DFT results

compound	space group	case	functional	defect formation energy of the +1 hydrogen interstitial at the valence band edge with respect to gaseous H2 [eV]
triclinic WO3	-	H_i	r2SCAN, against HSE06's band edges	-2.42
In3AlO6	No. 148	H_i	r2SCAN, against HSE06's band edges	-1.59